formula & symmetry & case & functional & remark & formation energy [eV] \\
\hline
Mg7In4Sn & P-3m1 & neutral Mg-on-In antisite (site 1 of 2), 48-atom cell, from the pure elements & r²SCAN & - & 0.28 \\
Cs2OsCl4Br2 & I4/mmm & neutral Os vacancy, 36-atom cell, from the pure elements & GGA-PBEsol & - & 4.12 \\
Ca5 Mg1 S6 & C2/m & neutral interstitial Li, 36-atom host supercell, chemical potentials taken from the elemental phases & GGA-PBEsol & - & 0.89 \\
S5 Se3 Sn3 W1 & Cm & neutral W-on-Sn antisite (next to 5 S and 1 Se), 24-atom host supercell, chemical potentials taken from the elemental phases & GGA-PBEsol & - & -0.60 \\
C1 Cs1 O3 & R$\bar{3}$c & neutral O vacancy, 40-atom host supercell, chemical potentials taken from the elemental phases & r²SCAN & doubtful: the cells may be in different spin or electronic states, so their differences needn't come from the stated change & -3.55 \\
Al5 Co1 & I4/mcm & neutral Al vacancy (2-fold site), 24-atom host supercell, Co-rich regime & HSE & doubtful: it includes the strain energy of another functional's geometry & 1.68 \\
As2 Bi1 La6 P3 & P$\bar{1}$ & neutral As interstitial, 36-atom host supercell, chemical potentials taken from the elemental phases & DFT-LDA & doubtful: it includes the strain energy of another functional's geometry & 0.96 \\
Al4 Nb1 Zr1 & F$\bar{4}$3m & neutral Al vacancy, 24-atom host supercell, chemical potentials taken from the elemental phases & PET-MAD-S 1.6 (machine-learned potential) & - & 1.42 \\